First-principles data

r2SCAN meta-GGA run on added carbon atom in amorphous TiN, single-cell result, most stable binding site, local environment Ti 2.00, 2.11, 2.12, 2.16, 2.51 Å (remark: a most stable site has a host atom moved to another place, and a lower one may have been missed; a learned potential made the glass) finished: ω_min of the three C vibrational modes in the frozen-host approximation = 326 cm⁻¹, middle of the three C normal-mode frequencies in a rigid host = 542 cm⁻¹, ν_max of the three C modes (host fixed) = 677 cm⁻¹
rev-vdW-DF2 run on saddle point for C migration into the Si-terminated (021) surface of ZrSi₂, axes c < a < b, 1.6 C atoms/nm², between its most stable site up to 2.58 Å deep and that 2.58 to 5.16 Å deep finished: wavenumber ν̃ of the lower of two localised C modes across the path in a static lattice = 433 cm⁻¹, ν_⊥(C) (higher of two modes perpendicular to the path, fixed host) = 792 cm⁻¹